Computed values

According to r²SCAN, Ca5FeSi6O18 (P-1, #2) has a theoretical band gap of 1.42 eV.

According to r²SCAN, interstitial He in Hf6N5 (C2/m, #12) has a binding energy of an extra helium atom to the host lattice of -3.45 eV, a ΔV_rel(He_i) of 4.4 Å^3 and a change in total cell magnetisation on addition of one helium atom of 0.00 μB.

According to the study of doping limits (r²SCAN+rVV10, against HSE06's band edges), BaSrZnP2 (Cmc2_1, #36) has an n-type doping limit (E_CBM − E_F) of -0.07 eV, a p-type dopability limit above the valence band edge of -0.29 eV and a larger of the n-type and p-type doping limits of -0.07 eV.

According to r²SCAN+rVV10, the (013) surface of Dy2Se3 (Pnma) has a surface energy σ of 0.77 J/m^2.

According to DD-r²SCANH with spin-orbit coupling, Ba3(PSe4)(PO4) (P-1, #2) has a theoretical band gap of 3.09 eV.

According to r²SCAN, Fe6AlGe (P4/mmm, #123) has a bulk modulus B of 163 GPa.

At the r²SCAN level, PtGaO4 (I41md) shows a largest local moment of 0.30 μB, a saturation magnetic polarisation J_s of 0.19 T, an absolute DOS spin polarization at E_F of 93 % and an energy change from FM to the most stable non-FM ordering of 18 meV per magnetic atom.

At the r²SCAN level, Mn16Rh15AuSi16 (Cm, #8) shows a density of 7.58 g/cc, an E_compound − E_competing phases of 11 meV atom⁻¹, a cohesive energy of 5.09 eV/atom and a total DOS at the Fermi energy of 0.29 per eV per atom.

According to LDA, Ti5VC6 (C2/m, #12) has a density of 5.30 g/cc, an E_compound − E_competing phases of 4 meV atom⁻¹ and a total DOS at the Fermi energy of 0.25 per eV per atom.

At the r²SCAN level, the (100) TmNiGe3 surface (Cmmm, #65) (spin-unpolarized) shows a vacuum work function of 4.33 eV.

According to r²SCAN+rVV10, NaPrF4 (P1, #1) has a density of 5.01 g/cc and an E_compound − E_competing phases of -4 meV atom⁻¹.

At the r²SCAN level, Ba3Sc4O9 (R-3, #148) (gap: HSE06, wavelength: 589, thickness: 500) shows a theoretical E_P at the smallest direct gap of 0.83 eV.

According to RPBE, the (210) surface of A15 V3Si (Pm-3n) (remark: on (210), with the saddle 1.91 eV below the gas) has a dissociative adsorption barrier of gas-phase N2 (RPBE) of 0.00 eV.

At the r²SCAN level, LuAgSn (P-62m) shows a ΔE_H2O* (r2SCAN) of -1.22 eV, a ΔE_NH3* (r2SCAN) of -1.41 eV and an adsorption energy of H2O relative to that of NH3 at the r²SCAN level of 0.19 eV.

According to r²SCAN, V4MoMn (P4/mmm, #123) has a net magnetic moment μ of 0.00 μB per atom.

At the r²SCAN level, the (001) surface of Nb6C5 (Pmmm) shows a surface energy σ of 1.92 J/m^2.

According to HSE06, TlVO3 (Pbcm, #57) has a theoretical minimum direct band gap of 3.92 eV and a theoretical energy gap including spin-orbit interaction of 3.84 eV.

According to r²SCAN+rVV10, Hf6RuMo11O48 (Cm, #8) has a bulk modulus B of 36 GPa.

At the r²SCAN level, Y24Al7WO48 (P1, #1) shows an elastic shear modulus of 69 GPa and a Young's modulus of 179 GPa.

At the DD-r²SCANH with spin-orbit coupling level, Ba2HfO4 (Pbam) shows a theoretical band gap of 5.41 eV.

At the r²SCAN level, the (110) TiCoRuAl surface (F-43m, #216) (spin-unpolarized) shows a surface energy σ of 2.78 J/m^2.

At the r²SCAN+rVV10 level, Na2HgSiTe4 (C2, #5) (spin-unpolarized) shows an E_f of -0.50 eV/atom.

At the r²SCAN level, a neutral O vacancy in HgGa2O4 (Fd-3m) shows a net moment change per monovacancy (ΔM_vac) of 0.00 μB.

At the r²SCAN level, ScNiRu (Imma) shows an E_f of -0.45 eV/atom.